Calculated properties

hexagonal B4ScW (P6/mmm) / DFT (r2SCAN) / unscreened plasma energy of free electrons: 6.13 eV / least unscreened plasma energy over polarisations: 5.40 eV / lowest plasmon: 22.50 eV / plasmonic quality −ε1/ε2 at 633 nm: 0.06 / sunlight absorbed by an opaque piece: 39 % / daylight through a 10 nm film: 22 %
tetragonal Au6CuSn (P4/mmm) / DFT (r2SCAN) / permittivity at 633 nm (ε1): -10 / permittivity at 633 nm (ε2): 13
monoclinic FeNi2 (Cm) / DFT (r2SCAN) / states at the Fermi level per eV per atom of its element (Fe 3d): 0.51 / states at the Fermi level per eV per atom of its element (Ni 3d): 0.77
trigonal PdTe2 (P-3m1) / r2SCAN+rVV10 / reflectance (450 nm): 74 % / reflectance (550 nm): 79 % / reflectance (633 nm): 78 % / reflectance (650 nm): 78 %